Simulation summary

Compound	Case	Theory	Remark	log10(r_net / s⁻¹) per site at 150 °C, competing reactions neglected	log10(r_net / s⁻¹) per site at 250 °C, competing reactions neglected	log10(r_net / s⁻¹) per site at 350 °C, competing reactions neglected	log10(r_net / s⁻¹) per site at 450 °C, competing reactions neglected
a-SiO2 with a surface OH coverage of 4.1 per nm²	reaction O-H* + WF6 → O-WF5* + HF, 1.45 nm² supercell, gas pressure 10 Pa	transition-state theory on rev-vdW-DF2//r²SCAN+rVV10	this method missed its lab check on sticking probabilities; one patch of a glass that a learned potential made; the slab has a lower form	-3.5	-3.1	-2.8	-2.5